Calculated properties

* In2GaP3 (Imm2), +1.5% uniaxial strain along [100]: GLLB-SC directionally averaged hole effective mass (harmonic mean) 0.215 m₀
* BAl7P8 (R3m, No. 160): DFT (PBEsol) enthalpy of formation -0.4 eV atom⁻¹